Task: estimate the AMSET without the carriers' screening of phonons (r2SCAN's bands fitted to HSE06's, with spin-orbit coupling) result for AgMgInSe3 [Cm].
Answer: AMSET-calculated electron mobility μ_e at 600 K 120 cm²/Vs, n-type PF_max at 600 K calculated with AMSET 4.3 μW/(cm K²), n-type Seebeck coefficient S (10¹⁹ cm⁻³, 600 K, AMSET) -169 μV/K, ZT at optimal n-type doping (T = 600 K, assumed κ_L) 0.21, AMSET electron mobility along the second-best axis at 600 K 117 cm²/Vs and Fröhlich scattering rate for electrons in the pristine material at 600 K 81.4 per ps

Q: What does AMSET without the carriers' screening of phonons (r2SCAN's bands fitted to HSE06's, with spin-orbit coupling) give for In₂TeSe [P-6m2]?
A: The AMSET-calculated electron mobility μ_e at 600 K is 255 cm²/Vs, the n-type PF_max at 600 K calculated with AMSET is 4.8 μW/(cm K²), the n-type Seebeck coefficient S (10¹⁹ cm⁻³, 600 K, AMSET) is -136 μV/K, the ZT at optimal n-type doping (T = 600 K, assumed κ_L) is 0.25, the AMSET electron mobility along the second-best axis at 600 K is 224 cm²/Vs and the Fröhlich scattering rate for electrons in the pristine material at 600 K is 45.4 per ps.

Task: estimate the AMSET without the carriers' screening of phonons (r2SCAN's bands fitted to HSE06's, with spin-orbit coupling) result for Ag2MgSiTe4 [I-4] (temperature: 600, bands: hse06, carriers: electrons, doping: 19).
Answer: AMSET-calculated electron mobility μ_e at 600 K 80 cm²/Vs, AMSET electron mobility along the second-best axis at 600 K 83 cm²/Vs, polar optical phonon (POP) fraction of intrinsic electron scattering at 600 K 88 %, Fröhlich scattering rate for electrons in the pristine material at 600 K 60.2 per ps, electron mobility at n = 10¹⁹ cm⁻³ and 600 K (AMSET) 54 cm²/Vs and electrical conductivity at an electron concentration of 10¹⁹ cm⁻³ and 600 K (AMSET) 87 S/cm

Task: estimate the AMSET without the carriers' screening of phonons (r2SCAN's bands fitted to HSE06's, with spin-orbit coupling) result for SrBi2Te4 [R-3m].
Answer: AMSET-calculated electron mobility μ_e at 600 K 44 cm²/Vs, n-type PF_max at 600 K calculated with AMSET 3.2 μW/(cm K²), n-type Seebeck coefficient S (10¹⁹ cm⁻³, 600 K, AMSET) -213 μV/K, ZT at optimal n-type doping (T = 600 K, assumed κ_L) 0.16, AMSET electron mobility along the second-best axis at 600 K 63 cm²/Vs and Fröhlich scattering rate for electrons in the pristine material at 600 K 141.0 per ps